| formula | case | method | remark | result |
|---|---|---|---|---|
| amorphous Al2O3 with 7.2 OH per nm² | Br atom (bonded to Ti; accepting an H bond from O; one of 2 alike) of intact adsorbed TiBr4, coverage 0.90 per nm² | PBEsol ΔSCF on r2SCAN+rVV10 geometries | its lab check passed, but had no case like this; one small patch, and a learned potential made the glass; the surface is metastable, as it has a lower form; partly dissociated, with a bond stretched by over 18%; a bond of the surface opens | BE(Br 3d5/2) relative to E<sub>vac</sub> of the surface prior to adsorption (single-line experimental calibration) 73.60 eV |
| hydroxylated rutile SnO<sub>2</sub>(110) (4.7 terminal OH nm⁻², 4.7 bridging OH nm⁻²) | reaction O-H* + MoO2Cl2 → O-MoO2Cl* + HCl (first ligand exchange), cell cross-section 1.29 nm² parallel to the surface | HSE06-D3(BJ)//r2SCAN+rVV10 | r2SCAN+rVV10 missed its lab check on barriers; sensitive to the slab's thickness | ΔE‡ (from the adsorbed state) 0.85 eV; transition state energy with respect to the isolated reactants -0.29 eV; reverse barrier height with respect to the products in their adsorbed state 0.19 eV; energetic span of the reaction path, desorption included (largest rise from any state to a later one) 0.85 eV |
| a-HfO<sub>2</sub>/a-SiO<sub>2</sub> stack | Hf atom (bonded to 1 H at 1.96 Å and 6 O at 2.00 to 2.42 Å; bonded to the added H; 0.4 Å into the amorphous HfO2 from the interface) at interstitial H (charge -1; 0.9 Å into the amorphous SiO2 from the interface) in a stack | HSE06 ΔSCF | atoms' shifts narrowly missed their lab check; one small model of the interface; the frozen core made Hf's shifts 21% too large in test molecules; not converged with the cell's size | Hf 4f binding energy shift with respect to the same atom without the defect -0.48 eV |
| sandwich of non-crystalline Al<sub>2</sub>O<sub>3</sub> between tungsten (110) slabs enriched in oxygen by 6.2 atoms per nm² | W atom (bonded to 1 O at 2.04 Å and 10 W at 2.62 to 3.27 Å; bonded to the added O; 2.2 Å into the electrode from the electrode's outer plane) at interstitial O (3.3 Å into the electrode from the electrode's outer plane) in a stack | DFT-r2SCAN | one small model of the interface; the stack has a lower, rebuilt form | ground-state Bader charge of W 0.29 e |
| beta-trisilicon tetranitride | O in an interstitial position (O<sub>i</sub>), isotropic average, with 1e20 neutral defects per cm³ | PBEsol (partly with r2SCAN force constants) + T-matrix and Boltzmann transport | the same calculation in r2SCAN missed its lab check; this method makes the pure crystal's conductivity far too high | κ<sub>ph</sub> at T = 200 K 167 W m-1 K-1; κ<sub>ph</sub> at T = 400 K 80.3 W m-1 K-1; κ<sub>ph</sub> at T = 600 K 53.1 W m-1 K-1 |
| α-cristobalite SiO<sub>2</sub>(101) surface with 4.9 single silanol groups per nm² | C atom (in C2H6InO3; bonded to 3 H and O) of the adsorbed product of the step O-InMe2* + O3 → O-InMe(OOOMe)* (earlier: InMe3 binds at O-H and loses Me as CH4), 0.61 nm⁻² coverage | HSE06 ΔSCF on r2SCAN+rVV10 geometries | not checked against measurements; the product may have lower forms | E<sub>B</sub>(C 1s) − E<sub>B</sub>(C 1s, C bonded to 3 H and In in gas-phase InMe3) 2.75 eV |
| the aqueous equilibrium C3H7NO2S ⇌ C3H6NO2S⁻ + H⁺ | ligand, in any protonation state: L-cysteinate | ωB97M-V/SMD//B3LYP-D4 with no outer waters and a literature proton hydration energy | this method missed its lab check; the method's mean absolute error on like measurements is 3.0 log units | ionisation constant pKa at 25 °C 8.5; standard Gibbs free energy of reaction at 25 °C 48.7 kJ mol⁻¹ |
| aqueous conversion of [Co(C2H7NO)2(H2O)2]²⁺ (octahedral, quartet, ligand bound by 2 alcohol OH and 2 amine N, protonated at coordinated alcohol O ×2) to [Co(C2H7NO)2(H2O)3]²⁺ (octahedral, quartet, ligand bound by 1 alcohol OH and 2 amine N, protonated at alcohol O and coordinated alcohol O) | balanced by liquid water; ligand, in any protonation state: ethanolamine | ωB97M-V/SMD//B3LYP-D4 with no outer waters | not checked against measurements | standard Gibbs free energy change at 25 °C 19.9 kJ mol⁻¹ |
| hydroxylated (-111) surface of monoclinic HfO<sub>2</sub> with 2.3 terminal OH/nm² and 2.3 bridging OH/nm² | band of the O-H stretch of OH bonded to Hf (one mode per cell) at the reacting site before the step O-H* + Hf(OMe)4 → O-Hf(OMe)3* + MeOH, cell covering 1.3 square nanometres | rev-vdW-DF2 | not checked against measurements | absolute IR intensity A per cell (E-field perpendicular to the surface) 12 km/mol |
| vacancy-compensated Sr-doped Pca2₁ HfO<sub>2</sub>, Sr on 3.12% of cation sites and vacancies on 1.56% of O sites | (111) film, 0% biaxial strain, Hf<sub>31</sub>SrO<sub>63</sub> SQS cell, homogeneous polarization switching via the tetragonal phase | DFT (LDA) | not checked against measurements; the tetragonal structure is distorted | energy barrier for polarization reversal 64.7 meV per formula unit; ΔE between final and initial polarization states, E<sub>final</sub> − E<sub>initial</sub>, with dopants kept on their original sites 28.4 meV per formula unit; P<sub>s</sub> along c (ΔP/2) 52.0 μC/cm2 |
| C DB with three Si nearest neighbours near the interface of SiO<sub>2</sub>/4H-SiC, polar faces | 0.9 Å deep in 4H-SiC, interface 2, C-face (000-1) 4H-SiC/SiO<sub>2</sub> | DFT-HSE06 | one site in one model; one charge is only metastable; this method failed its lab check | defect level (+1/0) above E<sub>V</sub> of 4H-SiC -0.14 eV |
| bare monoclinic-phase ZrO<sub>2</sub> (-111) substrate | Cl atom (bonded to O of the surface) of reacted Cl2 (split into Cl (on O) and Cl (on Zr)), 0.75 nm⁻² coverage | r2SCAN+rVV10 | other products may be lower | Cl–O bond length to the surface 1.68 Å; height h above the top non-H atom of the adsorbate-free slab 1.5 Å |